With ωB97M-V//ωB97X-D3(BJ), we obtain for gaseous InMe2(NMe3) (name: dimethyl(trimethylamine)indium) a In 5p share of the orbital emptied by vertical ionization of 44 %, a In 5s share of the orbital emptied by vertical ionization of 25 %, a C 2p share of the orbital emptied by vertical ionization of 16 %, a H 1s share of the orbital emptied by vertical ionization of 5 %, a share of the orbital emptied by vertical ionization that lies outside the free atoms' occupied shells of 7 % and a root-mean-square radius of the orbital emptied by vertical ionization of 2.0 Å.

With ωB97M-V//ωB97X-D3(BJ), we obtain for gaseous InMeEt (name: ethyl(methyl)indium) a In 5p share of the orbital emptied by vertical ionization of 40 %, a In 5s share of the orbital emptied by vertical ionization of 24 %, a C 2p share of the orbital emptied by vertical ionization of 22 %, a H 1s share of the orbital emptied by vertical ionization of 4 %, a share of the orbital emptied by vertical ionization that lies outside the free atoms' occupied shells of 7 % and a root-mean-square radius of the orbital emptied by vertical ionization of 2.0 Å.

Calculations on gaseous InMe(SH) (name: methyl(sulfanyl)indium) with ωB97M-V//ωB97X-D3(BJ) yield a In 5p share of the orbital emptied by vertical ionization of 30 %, a In 5s share of the orbital emptied by vertical ionization of 30 %, a S 3p share of the orbital emptied by vertical ionization of 15 %, a C 2p share of the orbital emptied by vertical ionization of 14 %, a share of the orbital emptied by vertical ionization that lies outside the free atoms' occupied shells of 7 % and a root-mean-square radius of the orbital emptied by vertical ionization of 2.1 Å.

Calculations on gaseous InH2(NH3) (name: amminedihydridoindium) with ωB97M-V//ωB97X-D3(BJ) yield a In 5p share of the orbital emptied by vertical ionization of 55 %, a In 5s share of the orbital emptied by vertical ionization of 21 %, a H 1s share of the orbital emptied by vertical ionization of 16 %, a share of the orbital emptied by vertical ionization that lies outside the free atoms' occupied shells of 7 % and a root-mean-square radius of the orbital emptied by vertical ionization of 1.9 Å.

With ωB97M-V//ωB97X-D3(BJ), we obtain for gaseous InMe2 (name: dimethylindium) a In 5p share of the orbital emptied by vertical ionization of 38 %, a In 5s share of the orbital emptied by vertical ionization of 26 %, a C 2p share of the orbital emptied by vertical ionization of 21 %, a H 1s share of the orbital emptied by vertical ionization of 4 %, a share of the orbital emptied by vertical ionization that lies outside the free atoms' occupied shells of 7 % and a root-mean-square radius of the orbital emptied by vertical ionization of 2.0 Å.

With ωB97M-V//ωB97X-D3(BJ), we obtain for gaseous In(SiH3)2 (name: bis(silyl)indium) a In 5p share of the orbital emptied by vertical ionization of 50 %, a In 5s share of the orbital emptied by vertical ionization of 16 %, a Si 3p share of the orbital emptied by vertical ionization of 14 %, a H 1s share of the orbital emptied by vertical ionization of 8 %, a share of the orbital emptied by vertical ionization that lies outside the free atoms' occupied shells of 9 % and a root-mean-square radius of the orbital emptied by vertical ionization of 2.2 Å.

Calculations on gaseous InH(OH2) (name: aquahydridoindium) with ωB97M-V//ωB97X-D3(BJ) yield a In 5p share of the orbital emptied by vertical ionization of 34 %, a H 1s share of the orbital emptied by vertical ionization of 32 %, a In 5s share of the orbital emptied by vertical ionization of 29 % and a root-mean-square radius of the orbital emptied by vertical ionization of 1.9 Å.

Calculations on gaseous InMe(NiPr2) (name: (diisopropylamido)(methyl)indium) with ωB97M-V//ωB97X-D3(BJ) yield a In 5p share of the orbital emptied by vertical ionization of 35 %, a In 5s share of the orbital emptied by vertical ionization of 29 %, a C 2p share of the orbital emptied by vertical ionization of 16 %, a N 2p share of the orbital emptied by vertical ionization of 7 %, a share of the orbital emptied by vertical ionization that lies outside the free atoms' occupied shells of 6 % and a root-mean-square radius of the orbital emptied by vertical ionization of 2.0 Å.